DFT results

formula & space group & method & bulk elastic modulus [GPa] \\
\hline
Sr$_{3}$MoO$_{6}$ & R-3, No. 148 & r²SCAN+U & 102 \\
LuAuAl2 & P4/mmm & PBEsol & 102 \\
Ca4Zn2As2Te3 & P-3m1 & r²SCAN+rVV10 & 50 \\
Ba$_{3}$In$_{2}$WO$_{9}$ & P-3m1, No. 164 & r2SCAN & 142 \\
CoPdSn$_{2}$Te$_{2}$ & P2$_{1}$/c, No. 14 & LDA & 104 \\
Mn$_{4}$O$_{4}$(HF)$_{2}$(H$_{5}$O$_{2}$)(OH)$_{4}$F$_{5}$ & P-1, No. 2 & r²SCAN+rVV10 & 47 \\
SrZnSi & P-6m2, No. 187 & r2SCAN & 55 \\
Hf$_{8}$Te$_{7}$ & I4mm, No. 107 & r²SCAN+D4 & 41 \\
W$_{8}$TcSi & P4mm, No. 99 & r2SCAN & 308 \\
KPbCl$_{3}$ & Pnma, No. 62 & r²SCAN+rVV10 & 22 \\
GdGa$_{18}$B$_{5}$N$_{24}$ & P1, No. 1 & r2SCAN & 186 \\
ScPt$_{5}$Ga$_{2}$ & Pbam, No. 55 & r2SCAN & 187 \\